With rev-vdW-DF2, we obtain for the H abstraction step Mo((CH3)3CN)2Cl2* → Mo(CH3C(CH2)(CH3)N)((CH3)3CN)Cl2* + H* on molybdenum(110) at an O precoverage of 11.4 nm⁻² (1.75 nm² of surface per periodic cell) (remark: this method missed its lab check on clean surfaces' barriers; the layer has a lower arrangement that the search missed; the barrier may be too high, as the path starts above the reactants' lowest state; the layer rearranges into a higher form than its reference, and a lower one may exist) a transition-state energy referenced to the vapor-phase reactant of -0.42 eV and a change in transition-state energy from the clean surface, with both energies relative to the gas of 4.42 eV.
Calculations on the bond-breaking step RuCl2(CO)3* → RuCl(CO)3* + Cl* on zinc-precovered ruthenium (0001), 15.7 Zn nm⁻² (1.02 nm² of surface per periodic cell) with optB88-vdW//rev-vdW-DF2 (remark: the same calculation in rev-vdW-DF2 missed its lab check on clean surfaces' barriers) yield a transition-state energy referenced to the vapor-phase reactant of -2.17 eV and a change in transition-state energy from the clean surface, with both energies relative to the gas of 2.55 eV.
Calculations on Cl–H bond scission in adsorbed HCl on Rh(211) with a Cl precoverage of 5.6 × 10^14 cm⁻² (1.07 nm² of surface per periodic cell) with optB88-vdW//rev-vdW-DF2 (remark: the same calculation in rev-vdW-DF2 missed its lab check on clean surfaces' barriers; any barrier to entering the layer is left out) yield a transition-state energy referenced to the vapor-phase reactant of -0.41 eV.
With optB88-vdW//rev-vdW-DF2, we obtain for the bond-breaking step HCOOH* → COOH* + H* on fluorine-precovered iridium (211), 12.8 F nm⁻² (1.09 nm² of surface per periodic cell) (remark: the same calculation in rev-vdW-DF2 missed its lab check on clean surfaces' barriers; the layer rearranges into a higher form than its reference, and a lower one may exist; any barrier to entering the layer is left out) a transition-state energy referenced to the vapor-phase reactant of 0.32 eV.
Calculations on the decomposition of SiHCl3* to SiCl3* + H* over silicon-terminated Mo3Si(110) with preadsorbed fluorine (14.8 atoms/nm²) (1.35 nm² of surface per periodic cell) with rev-vdW-DF2 (remark: this method missed its lab check on clean surfaces' barriers; the layer has a lower arrangement that the search missed; the surface itself rearranges; counts from the reactant's rearranged layer; the top may be too high, as its layer is in a higher form than the reactant's; may include a further rebuilding of the surface; the barrier may be too low, as DFT didn't follow the whole path) yield a transition-state energy referenced to the vapor-phase reactant of 1.12 eV.
With rev-vdW-DF2, we obtain for the reaction RuCp2* → Ru(Cp)* + (Cp)* on Al-terminated RuAl(100) precovered with 16.1 H per nm² (1.61 nm² of surface per periodic cell) (remark: this method missed its lab check on clean surfaces' barriers; any barrier to entering the layer is left out; the saddle is mainly another motion than the bond's breaking) a transition-state energy referenced to the vapor-phase reactant of -0.28 eV.